Compound  System  Method  Remark  Result
vacuum-separated Hf0.5Zr0.5O2 (001) slab containing 6 cation layers and constructed from the monoclinic structure (space group P21/c)  Hf and Zr in alternate planes, 2×1 cell, bare, doped with 2 Dy for Hf and 1 O vacancy per 53 Å² cell, dopants in the second cation layer at the face with the lower vacuum level before doping  LDA on r2SCAN+rVV10 geometries  not checked against measurements  Dy solution energy with bixbyite Dy2O3 as the Dy source and monoclinic HfO2 as the sink 0.361 eV per Dy; Δ(ΔE_vac) on doping (higher minus lower vacuum-level face of the undoped film) -0.58 eV
vacuum-separated ZrO2 (-111) slab containing 6 cation layers and constructed from the monoclinic structure (space group P21/c)  bare, doped with 2 Dy for Zr and 1 O vacancy per 44 Å² cell, dopants in the middle layers  LDA on r2SCAN+rVV10 geometries  not checked against measurements  Dy solution energy with bixbyite Dy2O3 as the Dy source and monoclinic ZrO2 as the sink 0.606 eV per Dy; magnitude of the doping-induced change in the vacuum-level step 0.35 eV